First-principles data

With PBEsol, we obtain for Ta on Al's site in Al3Sc [Pm-3m] (remark: not checked against measurements) a formation energy relative to the most stable Ta site in the extreme Al-rich limit, where a native defect has zero formation energy of 2.65 eV, a formation energy relative to the most stable Ta site in the extreme Sc-rich limit, where a native defect has zero formation energy of 0.00 eV and a defect formation energy relative to the lowest-energy Ta site, with chemical potentials halfway between their extremes of 0.96 eV.
With r2SCAN, we obtain for tantalum at the titanium position (Ta_Ti) in TiSi2 [Fddd] (cell axes in order of increasing length a, b, c) (remark: not checked against measurements) a formation energy relative to the most stable Ta site in the extreme Ti-rich limit, where a native defect has zero formation energy of 0.00 eV, a formation energy relative to the most stable Ta site in the extreme Si-rich limit, where a native defect has zero formation energy of 0.00 eV and a defect formation energy relative to the lowest-energy Ta site, with chemical potentials halfway between their extremes of 0.00 eV.